Simulation summary

amorphous SiO2 surface carrying 4.1 × 10¹⁴ OH/cm², band of the Hf-Cl stretch of Cl bonded to Hf (one mode per cell) at the reacting site before the step (O)2HfCl2* + H2O → (O)2HfCl(OH)* + HCl (earlier: HfCl4 binds at O-H and loses Cl as HCl, then the grafted group loses Cl as HCl to another O-H), supercell cross-section 1.5 nm²; r2SCAN+rVV10 (remark: one small patch, and a learned potential made the glass); average bond length for the stretching mode: 2.309 angstrom; Cartesian IFC between the bonded atoms in the bond direction: 16.2 eV/Å²
wurtzite AlN in P63mc, Ga on Al's site next to interstitial N, charge +2, spin 1/2, about C1 symmetry, nucleus: N with 4 Al at 1.85 to 1.91 Å, 2.85 Å from the atom with the most spin; HSE06; isotropic hyperfine parameter A_iso of ¹⁴N: 4.31 MHz; axial part b of the ¹⁴N hyperfine interaction (A∥ = a_iso + 2b): 1.45 MHz; ¹⁴N nuclear quadrupole coupling constant: 0.32 MHz; EFG asymmetry parameter η: 0.38; Voronoi atomic spin population ρ: 0.024 electrons; s-orbital spin population in the atom's PAW sphere: 0.002 electrons
GeSe glass, reaction Ge-Se + HCl → Ge-Cl + H-Se of one molecule with one Ge-Se bond, averaged over 3 representative bonds; PBE0-D3(BJ) on r2SCAN+rVV10 geometries (remark: the same calculation in r2SCAN+rVV10 missed its lab check on reaction energies; a learned potential made the glass; many such bonds gave no path; at some sites the attacked bond doesn't fully break); energy of reaction from the separated gas molecule and glass, negative when energetically favored: 0.82 eV
gaseous MoCl5(NHMe), name: pentachloro(methylamido)molybdenum; G0W0@ωB97X-D3(BJ)//ωB97X-D3(BJ) (remark: not checked against measurements); EB of occupied level 13 (numbered from the HOMO, degenerate levels grouped): 14.6 eV; EB of occupied level 14 (numbered from the HOMO, degenerate levels grouped): 16.0 eV; EB of occupied level 15 (numbered from the HOMO, degenerate levels grouped): 16.2 eV; EB of occupied level 16 (numbered from the HOMO, degenerate levels grouped): 17.8 eV; EB of occupied level 17 (numbered from the HOMO, degenerate levels grouped): 22.7 eV; EB of occupied level 18 (numbered from the HOMO, degenerate levels grouped): 24.4 eV
gaseous Mn(CH3O)Cp; ωB97M-V//ωB97X-D3(BJ); multiplicity of the most stable spin state: 6
ZrB2 in P6/mmm, O migration by the interstitial mechanism, at the highest saddle for diffusion in three dimensions, O next to 2 B and 3 Zr; r2SCAN; shortest O-B interatomic distance: 1.88 angstrom; shortest O-Zr interatomic distance: 1.97 angstrom; d(O–nearest ideal B site): 1.78 angstrom; jump length λ of the oxygen atom: 0.98 angstrom
elemental silicon, pair made of an interstitial carbon atom and aluminum on a lattice site, μ_tot(q = +1) = 0 μB, μ_tot(q = 0) = 1 μB, q = 0 in a metastable atomic configuration; HISS (remark: it has rearranged away from the named sites; the same atoms are lower as another defect; from an extrapolated curve; such barriers missed their lab check, and real ones can be far lower); height of the crossing point above the initial-state minimum in the configuration coordinate diagram, electron capture at q = +1: 1.17 eV
indium monophosphide, pair made of a magnesium substitutional on indium and a beryllium substitutional on indium, charge 0, Cs symmetry, local vibrational mode: the 10th highest of 11 found about its light atoms, in a phonon gap; r2SCAN (remark: its lab check passed, but had no case like this; the defect has a further local mode, which wasn't calculated; further local modes may be missing); ω_harm: 199 cm⁻¹; harmonic wavenumber ν̃ of the ²⁶Mg-labelled defect (²⁶Mg replacing ²⁴Mg): 197 cm⁻¹
reaction AlH3(N(CH3)3)* → AlH2(N(CH3)3)* + H* on Al/Ir-terminated IrAl(110) precovered with 3.9 Al per nm², cell cross-section 1.02 nm^2; r2SCAN+rVV10//rev-vdW-DF2 (remark: the same calculation in rev-vdW-DF2 missed its lab check on clean surfaces' barriers; the surface itself rearranges; the barrier may be far too high, as the path may not begin at the reactant's lowest pose; the saddle has no imaginary mode on a rigid slab; an earlier saddle may be higher); Ea from the adsorbed reactant: 0.30 eV
Ru(0001) surface with a 1/4 ML p(2×2) oxygen adlayer in hcp hollow sites, O atom (bonded to C, and to Ru of the surface; one of 3 alike) of intact adsorbed Cr(CO)6, surface concentration Γ = 0.99 nm⁻²; r2SCAN ΔSCF on r2SCAN+rVV10 geometries (remark: not checked against measurements; at best metastable, as a reacted form is lower); ΔBE(O 1s) vs. O bonded to C in Cr(CO)6(g) (adsorbate-free surface work function Φ added): -3.61 eV; O 1s BE shift, initial-state part (adsorbate-free surface WF added, reference: O bonded to C in gas-phase Cr(CO)6): -0.57 eV; electronic relaxation part of the work-function-corrected oxygen 1s XPS shift vs. O attached to C in Cr(CO)6 vapour (Φ of the adsorbate-free surface added): -3.04 eV
4H-SiC in P63mc, Mg on Si's site next to Ti on Si's site, 4H polytype, charge 0, C1 symmetry, local vibrational mode: the highest of 4, mostly of atoms other than the defect's Mg, in a phonon gap; HSE06 at r2SCAN's lattice (remark: its lab check passed, but had no case like this; the ground state's spin is unsure); ω_harm: 688 cm⁻¹
β-Si3N4(0001) (NH2: 6.0 nm⁻², NH: 6.0 nm⁻²), etch step (*N)Si(OH)3 + H2O(g) + H2O(g) → *NH + H2O(g) + Si(OH)4(g) (H2O breaking the last Si-N back bond, with a second H2O as the proton's relay; once the site has reacted with 2 H2O), supercell cross-section 1.50 nm²; HSE06-D3(BJ)//r2SCAN+rVV10 with a CCSD(T) cluster correction (remark: not checked against measurements); energy of co-adsorption of both molecules prior to reaction (exothermic negative): -1.11 eV; E(separated products) − E(separated reactants): -0.01 eV; energy change on forming the adsorbed products from the separated reactants: -1.46 eV; desorption energy E_des of both gas-phase products: 1.45 eV
F⁻-mediated splitting of SiF3-OSi(OH)3 (SiO2 model cluster) at its Si–O bond under aqueous conditions, explicit solvation by 6 further H2O, 1 mol dm⁻³ etchant, by an associative mechanism; ωB97M-V/SMD//B3LYP-D4 (remark: this method missed its lab check); E_elec(RC) rel. to isolated reactants: -68.5 kJ/mol; ΔE‡_el (separated reactants → TS1, Si-F bond formation): -65.5 kJ/mol; electronic energy change from the separated reactants to the first intermediate (adduct): -121.1 kJ/mol; second-transition-state electronic energy ΔE measured from the isolated reactants (Si–O bond making): -103.3 kJ/mol; electronic energy of the second intermediate (adduct) relative to the isolated reactants: -136.5 kJ/mol; E_elec(TS3, H transfer) − ΣE_elec(isolated reactants): -113.1 kJ/mol
*CH3CH2OH → *CH3CH2O + *H on CH2CHCH2*-precovered Rh(111), 3.0 CH2CHCH2* nm⁻², cell cross-section 1.01 nm^2; RPBE//rev-vdW-DF2 (remark: any barrier to entering the layer is left out); apparent activation barrier, referenced to the gas-phase reactant: 1.33 eV
gallium mononitride, pair made of a phosphorus substitutional on nitrogen and a beryllium substitutional on gallium, charge 0, spin 1/2, about Cs symmetry, nucleus: N with 1 Be at 1.73 Å and 3 Ga at 1.96 to 1.97 Å, 2.99 Å from the atom with the most spin, mean of 2 alike; HSE06; p-projected spin magnetization within the atom's PAW sphere: 0.052 electrons
amorphous InGaZnO4 loaded with 3.4 nm⁻² HF, starting from the bare surface, recoil ejection of F from the surface, T = 0 K, cell area A = 1.16 nm², outward recoil ⊥ surface, F bound to 1 surface In, height −0.90 Å relative to the topmost atom; r2SCAN molecular dynamics (remark: not checked against measurements; a learned potential made the glass); estimated outward translational energy of the desorbed F atom after a recoil of 7.705 eV: 1.64 eV
pristine Ir(111), ordered monolayer of the thiol C11H24OS (R-SH → RS* + ½ H2, R = 11-hydroxyundecyl), Γ = 5.24 molecules nm⁻², 1/cell; BEEF-vdW on rev-vdW-DF2 geometries (remark: not checked against measurements); bare-surface work function Φ0: 5.72 eV
pristine Co(0001), ordered monolayer of the carboxylic acid C13H10O2 (R-COOH → RCOO* + ½ H2, R = biphenyl-4-yl), Γ = 3.17 molecules nm⁻², 1/cell; rev-vdW-DF2 (remark: this kind of calculation missed its lab check); monolayer height, measured from the uncoated surface's highest atom to the molecules' highest atom with H omitted: 8.7 angstrom
m-HfO2(010) with TiN(001) top and bottom electrodes and 7.5 additional O atoms per nm², O on N's site (4.4 Å into the electrode from the electrode's outer plane; nearest its centre are O at 0.0 Å, Ti at 2.1 Å and Ti at 2.1 Å) in a stack; PBEsol on r2SCAN geometries (remark: atoms' shifts narrowly missed their lab check; one small model of the interface); mean defect-induced chemical shift of the titanium 2p binding energy (initial state, 2 atoms at 2.1 Å from the defect centre): 0.10 eV; mean defect-induced chemical shift of the titanium 2p binding energy (initial state, 2 atoms at 2.2 Å from the defect centre): 0.04 eV; Ti 2p ΔBE due to the defect (initial state, single atom, r = 2.4 Å from the defect centre): -0.03 eV; Ti 2p ΔBE due to the defect (initial state, single atom, r = 2.5 Å from the defect centre): -0.03 eV; defect-induced N 1s core-level binding energy shift (initial-state approximation, mean of 2 atoms at 2.9 Å from the defect centre, lower-valued of 2 groups there): -0.10 eV; defect-induced initial-state N 1s binding-energy shift averaged over 4 atoms 2.9 Å from the defect center (higher-valued of 2 site types at that distance): 0.02 eV
single Cu adatom at a close-packed step on vicinal V(110); RPBE (remark: the same calculation in r2SCAN+rVV10 missed its lab check on barriers; the program warned about an electronic state); energy barrier for adatom hops across the upper terrace: 0.201 eV; step-descent barrier by hopping, from the upper step edge: 0.659 eV; exchange barrier for interlayer transport down the step, measured from the upper-edge site: 0.469 eV
Al(dmap) adsorbed on Al/Ni-terminated NiAl(110) precovered with 3.2 Al(CH3) per nm², 0.94 nm² cell, dmap: 1-dimethylamino-2-propoxide; RPBE//rev-vdW-DF2 (remark: the same calculation in rev-vdW-DF2 missed its lab check on clean surfaces); formation energy referenced to solid Al and gas-phase CH4, H2O, NH3 and H2: 4.77 eV; ΔE_ads relative to the clean surface (positive = weaker adsorption): 0.76 eV
Ge(100)-(2×1) surface with one OH and one H per dimer (all OH on the same side of the dimer row), etch step (*Ge)2(*GeH)Ge(OH) + H2O(g) + H2O(g) → (*Ge)(*GeH)Ge(OH)2 + *GeH + H2O(g) (H2O breaking the Ge-Ge back bond, with a second H2O as the proton's relay), the Ge whose 2.45 Å bond is severed, initially bonded to O (1.80 Å) and Ge (2.44, 2.45, 2.52 Å), simulation cell of 1.28 nm²; HSE06-D3(BJ)//r2SCAN+rVV10 (remark: not checked against measurements); energy of co-adsorption of both molecules prior to reaction (exothermic negative): -1.33 eV; E(separated products) − E(separated reactants): 0.36 eV; energy change on forming the adsorbed products from the separated reactants: -0.10 eV; desorption energy of the gas-phase product: 0.46 eV
hydroxylated monoclinic HfO2(-111), 2.3 terminal and 2.3 bridging OH groups per square nanometre, after 4.6 OH-to-fluorine exchanges per square nanometre, one impact of a neutral 25 eV Ar atom, normal incidence, aim point 0.1 Å from the highest-lying Hf, line–atom distances 1.88 Å (F, 0.6 Å above top) and 0.10 Å (Hf, 0.4 Å below top), 0 K slab, depth = distance below the highest host atom, negative when above; r2SCAN molecular dynamics (remark: one trajectory, not a mean); projectile depth in the 1.2 fs snapshot: -4.02 angstrom; projectile depth in the 7.1 fs snapshot: -3.37 angstrom; projectile depth in the 13 fs snapshot: -2.72 angstrom; projectile depth in the 18.9 fs snapshot: -2.07 angstrom; projectile depth in the 24.9 fs snapshot: -1.46 angstrom; projectile depth in the 30 fs snapshot: -1.13 angstrom
alpha-aluminum(III) oxide, indium substitutional on aluminum, spin magnetic moments of 1 and 0 μB in charge states +1 and 0, respectively; HSE06 (remark: such values missed their lab check); effective phonon energy ħΩ in charge state +1, along the +1/0 configuration coordinate: 49 meV; Franck–Condon shift dFC in charge state 0, from the geometry of charge state +1: 1.39 eV; electron–phonon coupling strength (Huang–Rhys factor) in charge state 0, from the geometry of charge state +1: 20; effective phonon energy ħΩ in charge state 0, along the +1/0 configuration coordinate: 63 meV; FWHM at 0 K of the luminescence from electron capture by a centre of charge +1: 0.81 eV